Simulation summary

outward migration of hydrogen at Rh(111), 1.8 H/nm², most stable site at depth 2.15–4.3 Å → most stable subsurface site at depth ≤ 2.15 Å, no tunneling correction by BEEF-vdW + harmonic transition-state theory on rescaled rev-vdW-DF2 geometries and vibrations -> log10 k (k in s⁻¹) at 200 °C 7.3, log10 k (k in s⁻¹) at 300 °C 8.2, log10 k (k in s⁻¹) at 400 °C 8.9
SiBCN glass (H atomic fraction 8%, model stoichiometry Si28B24N54C8H10), reaction Si-C + NH3 → Si-NH2 + H-C of one molecule with one Si-C bond, for a single bond of 1.82 Å chosen as representative, the attacked Si having 3 N and 1 C nearest neighbours and the leaving C having 2 B and 2 Si at 104°, 111° and 119° to the bond, molecule adjacent prior to reaction by r²SCAN+rVV10 (remark: the glass is a bond-switching model; other bonds change too) -> Bader charge on Si at the site of attack 3.06 e, Bader charge on the leaving C atom -2.63 e, Bader charge of the nitrogen from the molecule -1.52 e, transferred-H Bader charge 0.46 e
Si–Si bond cleavage in the silicon cluster model Si(SiH3)(OH)2-SiH3 by HF with HCl in aqueous solution, 3 additional explicit water molecules, 1 M preassociated etchant, associative pathway by ωB97M-V/SMD//B3LYP-D4 (remark: this method missed its lab check) -> largest free energy barrier at 25 °C measured from the reactants or any preceding minimum 84.6 kJ/mol, lg(k/s⁻¹) per bond from Eyring theory at 25 °C and c(preassociated etchant) = 1 mol/L -2.0
amorphous In-Ga-Zn oxide (In:Ga:Zn = 4:2:3), Zn atom (bonded to 4 O; to 5 O without the defect; 2.29 Å from the defect) at an O vacancy (charge +2; the missing O was bonded to 2 In and 2 Zn; nearest metals In at 2.2 Å, Zn at 2.3 Å, Zn at 2.4 Å, In at 2.5 Å and In at 3.4 Å) by r²SCAN (remark: not checked against measurements; a learned potential made the glass; without the cell's charged background, about 0.2 eV higher per unit of positive charge; with the core hole its sign may differ) -> ΔEB(Zn 1s, initial state) with respect to the pristine-film Zn average 0.13 eV, initial-state ΔBE(Zn 1s) vs. the same atom without the defect 0.66 eV
layered hexagonal GaN doped with 33.3 cat% In, held flat, on a wurtzite-phase (0001) template at -1% epitaxial strain, single quasirandom Ga32In16N48 supercell by HSE06 on r²SCAN+rVV10 geometries (remark: this method missed its lab check) -> calculated electronic band gap (counting any defect levels) 2.47 eV
the reaction SiN* → N* + Si* on Si-terminated Mo3Si(110) by r²SCAN+rVV10//rev-vdW-DF2 (remark: the same calculation in rev-vdW-DF2 missed its lab check) -> activation energy (Ea) relative to the adsorbed reactant state 0.87 eV
α-Al2O3, Sr-for-Al substitution (SrAl) by DD-RSH-CAM (remark: a lower state may be missing; a charge may not be stable; this method missed its lab check on levels) -> full width at half maximum of the emission band at 300 K for electron capture at charge 0 1.03 eV
amorphous Si3N4 with 4.3 NH2 and 4.3 NH per 100 Å² of surface, reaction [CH3O3S]* + Hf(NMe2)4 → NMe2* + [CH3O3S]Hf(NMe2)3 (Hf(NMe2)4 = tetrakis(dimethylamido)hafnium) at a full inhibitor layer of methanesulfonic acid (bound by MeSO3H + NH2* → CH3SO3* + NH3; 3.4 per nm²), A = 1.16 nm² per cell by rev-vdW-DF2//r²SCAN+rVV10 (remark: not checked against measurements; a higher saddle may lie on the way; an unconfirmed saddle; its edge-sharing tetrahedra may be unusually reactive; one patch of a glass that a learned potential made; the slab has a lower form) -> apparent activation energy relative to the separated reactants 2.98 eV, ETS − EIS, with the adsorbed state as initial state (IS) 3.68 eV
R-type WSe2 homobilayer switching from AbA BcB to AbA CaC stacking by interlayer sliding, εxx = εyy = -4%, atomic planes listed from the bottom, A/B/C for anions and a/b/c for cations by r²SCAN+rVV10 (remark: this method missed its lab check) -> domain wall width w_shear (FK model) 5.30 nm
nitrogen substituting for oxygen in amorphous indium zinc oxide with In:Zn = 5:1, EF = E_CBM, μ referenced to ½N2 and ½O2 by DD-PBE0 (remark: a learned potential made the glass; not checked against measurements, and a related check on crystals missed) -> formation energy standard deviation among defect sites, charge +1 0.43 eV, formation energy standard deviation among defect sites, charge -1 0.26 eV
cleavage of the Si-N bond in Si(OH)3-N(SiH3)2 (Si3N4 cluster model) by aqueous HF in the presence of acetic acid, 3 additional explicit water molecules, 1 M preassociated etchant, associative pathway by ωB97M-V/C-PCM//B3LYP-D4 (remark: this method missed its lab check; ωB97M-V's Si-N barriers are far below those from measured etch rates) -> largest free energy barrier at 25 °C measured from the reactants or any preceding minimum 71.8 kJ/mol, lg(k/s⁻¹) per bond from Eyring theory at 25 °C and c(preassociated etchant) = 1 mol/L 0.2
non-crystalline Ga-Zn oxide of metal composition Ga:Zn = 1:1, Zn atom (neighbours O at 1.92, 1.94 and 2.14 Å; H at 1.68 Å; nearest metal Zn at 3.05 Å; 1.68 Å from the defect) at an O vacancy holding one H (charge +1; as H on metal; the missing O was bonded to 2 Ga and 2 Zn; nearest metals Zn at 1.8 Å, Zn at 2.0 Å, Ga at 2.5 Å, Zn at 3.0 Å and Ga at 3.0 Å) by r²SCAN ΔSCF (remark: not checked against measurements; a learned potential made the glass; without the cell's charged background, about 0.2 eV higher per unit of positive charge) -> Zn 2p BE shift vs. mean Zn BE of the defect-free film 0.03 eV
W (110), bare, reaction SiH2I2 → SiH2I* + I* at a full inhibitor layer of butanethiol (bound by BuSH → C4H9* + S* + ½ H2; 2.7 per nm²), A = 1.48 nm² per cell by r²SCAN+rVV10 (remark: not checked against measurements; other bonds change too; the inhibitors move aside, over an unknown barrier) -> reaction energy before product desorption, relative to the separated reactants -3.26 eV
am-InGaZnO4, O atom (bonded to 3 In and 1 Zn; 3.54 Å from the defect) at an O vacancy holding one H (charge +1; as H on metal; the missing O was bonded to 1 In, 1 Ga and 1 Zn; nearest metals Zn at 1.9 Å, Ga at 2.0 Å, In at 2.2 Å, Ga at 2.6 Å and Ga at 2.9 Å) by r²SCAN (remark: not checked against measurements; a learned potential made the glass; without the cell's charged background, about 0.2 eV higher per unit of positive charge; with the core hole its sign may differ) -> ΔEB(O 1s, initial state) with respect to the pristine-film O average -0.39 eV, initial-state ΔBE(O 1s) vs. the same atom without the defect 0.09 eV
free-standing (111) slab of polar orthorhombic (Pca21) ZrO2 with 5 cation layers, polar axis: c, in-plane lattice: relaxed, reference area: as cut, adsorbates: none by LDA on r²SCAN+rVV10 geometries (remark: not checked against measurements) -> bulk energy of the parent phase with respect to monoclinic P21/c bulk 40.1 meV per cation, electron potential energy in vacuum outside the positive polar surface minus that outside the negative one -1.44 eV
Mo(CO)6/InP(110), clean surface, not dissociated, surface concentration 0.68E14 cm-2 by HSE06-D3//r²SCAN+rVV10 (remark: the same calculation in r2SCAN+rVV10 missed its lab check) -> adsorption energy E_ads (negative = exothermic) -0.77 eV